Simulation summary

WC run on Zr₂CN (space group P4/mmm), substitutional Hf impurity at the Zr site (HfZr) (next to 5 C and 1 N), 16.7% Hf finished: density of electronic states g(E) within roughly 0.4 eV on either side of the Fermi level = 0.257 states/eV per atom
PBE+D3(BJ) run on WMoS₃Se (space group Pm), substitutional Br impurity at the Se site (BrSe) (next to 2 Mo and 1 W), 1 in 4 finished: lattice parameter a = 5.494 Å, length of lattice vector b = 3.181 Å, unit cell dimension c = 12.37 Å, mean distance between the dopant and its 3 nearest neighbours = 2.629 Å, volume change per atom = 0.084 %
DFT (r2SCAN) run on Si4Ge3Sn (space group P3m1), Bi substituting for Sn, 1 in 4 finished: density of electronic states g(E) within roughly 0.4 eV on either side of the Fermi level = 0.143 states/eV per atom
PW91 run on CaPbTi₂O₅S (space group Amm2) finished: average volume per atom = 15.1 Å³/atom
PBE+D3(BJ) run on In₂Ga₂Se₃Te (space group Pm), sheet, 1 layer finished: average distance from each atom to its closest neighbor = 2.547 Å, distance between the outermost atomic planes = 5.338 Å, lattice parameter a = 3.952 Å, length of lattice vector b = 6.857 Å
DFT-PBE run on Co₃Ag (space group Pmmn), (100) surface, 8.2 Å film (remark: doubtful: it includes the strain energy of another functional's geometry) finished: surface formation energy = 1.50 J m⁻²
DFT (LDA) run on calcite-type gallium borate, neutral B monovacancy (VB), 40-atom cell, from the pure elements (remark: doubtful: it includes the strain energy of another functional's geometry) finished: ΔEf = 11.22 eV
PBE0@PBE run on zinc oxide (ZnO), (101̄0) surface, 8.5 Å film finished: calculated electronic band gap = 3.35 eV [expt.: bulk ZnO (hexagonal, P63mc): band gap 3.3 eV]